| Formula | Space group | System | Functional | Result |
|---|---|---|---|---|
| Li$_{3}$B$_{3}$As$_{2}$O$_{9}$ | P2$_{1}$/c | - | r²SCANh | magnetization M 0.0 μB/atom |
| Pt3Cd2In2 | R-3m | - | Ziman's formula (on r²SCAN's electron-phonon coupling, with PBEsol's spin-orbit correction) | r2SCAN phonon-limited temperature coefficient of resistivity α at 300 K with any correction for spin-orbit coupling 0.343 % per K |
| FeCo4Ga | C2/m | - | DFT (r2SCAN) | V/N 11 Å³/atom |
| CuCaF$_{4}$ | I4/mcm | - | Boltzmann equation in r²SCAN+U | relative contribution of phonon coherences to the lattice thermal conductivity at 300 K (BTE, r2SCAN+U) 10.39 %; average frequency-normalised phonon broadening at 300 K from r2SCAN+U Boltzmann transport calculations 3.01 % |
| Ba3Ga2Al3 | P63/mmc | (0001) surface | DFT (r2SCAN) | vacuum work function 2.3 eV |
| TbTiO3F | C2/m | (100) surface | DFT (r2SCAN) | surface energy 0.7 J/m2 |
| TiTaN | P3m1 | - | DFT-PBEsol | density 10.67 g cm⁻³; energy above the lowest-energy combination of other phases 55 meV atom⁻¹; electronic density of states at the Fermi level N(E$_{F}$) 0.26 per eV per atom |
| Mg3MoO6 | R3 | - | Boltzmann equation in r²SCAN | wave-like tunneling fraction of the lattice thermal conductivity at 300 K from the Boltzmann transport equation with r2SCAN 7.01 %; ratio of largest to smallest principal lattice thermal conductivity at 300 K from the phonon Boltzmann equation at the r²SCAN level 1.10; minimum principal component of κ$_{ph}$(300 K) from the BTE at the r²SCAN level 6.13 W/mK; mean relative phonon linewidth at 300 K (r2SCAN) 2.0 %; κ$_{l}$,avg at T = 300 K (r²SCAN) 6.53 W/mK |
| Pr$_{2}$GeAs | Cmcm | - | phonons alone in r²SCAN, at 300 K | electron mean free path λ at 300 K (r2SCAN, with any SOC correction) 6.2 nm; r2SCAN electron-phonon resistivity at 300 K, SOC-corrected where applicable 68.53 μΩ-cm |
| Rh$_{4}$Sc$_{3}$Li | Im-3m | - | DFT (r2SCAN) | magnetization M 0.0 μB/atom |
| SnAl$_{2}$CaAs$_{4}$ (110) surface | I-42m | - | r²SCAN+rVV10 | ionization potential 5.2 eV |
| sulvanite Cu3NbS4 | P-43m | temperature: 300, carriers: holes, doping: 19 | DFT (r2SCAN) | second-best-axis μ$_{p}$ at 300 K computed with AMSET 220 cm2/V·s; polar optical phonon (POP) fraction of intrinsic hole scattering at 300 K 86 %; inverse hole lifetime due to polar phonons in the impurity-free crystal at 300 K 6.3 per ps; hole mobility at p = 10¹⁹ cm⁻³ and 300 K (AMSET) 45 cm2/V·s; σ (p = 10¹⁹ cm⁻³, 300 K, AMSET) 72 S/cm; AMSET best-axis power factor S²σ at optimal hole doping at 300 K 22.0 μW/(cm K²) |
| SnCa$_{3}$Se$_{4}$ (001) surface | P4/mmm | - | DFT (r2SCAN) | surface energy 0.3 J/m2 |
| LiIn2PS2 | I-4m2 | - | r²SCAN+rVV10 | density 3.92 g cm⁻³; energy above the lowest-energy combination of other phases 13 meV atom⁻¹; E$_{coh}$ 3.62 eV atom⁻¹ |
| Si$_{2}$Se | Cmce | - | DFT (r2SCAN) | magnetization M 0.0 μB/atom |
| Tl$_{4}$Na$_{3}$ | R-3m | - | DFT (r2SCAN) | magnetization M 0.0 μB/atom |